Calculated properties

Within rev-vdW-DF2, PF* → F* + P* on Rh(211) is found to have a d_TS(F-P), breaking bond of 2.52 Å, a magnitude of the TS imaginary frequency with the slab atoms held fixed of 80 cm-1, a q_ads(TS), net Bader charge of -0.38 e and a ZPE correction to the forward barrier of -0.03 eV.
the reaction PF* → F* + P* on Mo(110) was studied in rev-vdW-DF2, where its d_TS(F-P), breaking bond equals 1.75 Å, its magnitude of the TS imaginary frequency with the slab atoms held fixed equals 122 cm-1, its q_ads(TS), net Bader charge equals -0.80 e and its ZPE correction to the forward barrier equals -0.02 eV.
Within rev-vdW-DF2, PF* → F* + P* on Co/Si-terminated CoSi(100) is found to have a d_TS(F-P), breaking bond of 1.81 Å, a magnitude of the TS imaginary frequency with the slab atoms held fixed of 130 cm-1, a q_ads(TS), net Bader charge of -0.42 e and a ZPE correction to the forward barrier of -0.02 eV.
Within rev-vdW-DF2, PF* → F* + P* on Al/Ni-terminated NiAl(110) (remark: the saddle is mainly another motion than the bond's breaking) is found to have a d_TS(F-P), breaking bond of 1.69 Å, a magnitude of the TS imaginary frequency with the slab atoms held fixed of 73 cm-1, a q_ads(TS), net Bader charge of -0.59 e and a ZPE correction to the forward barrier of -0.03 eV.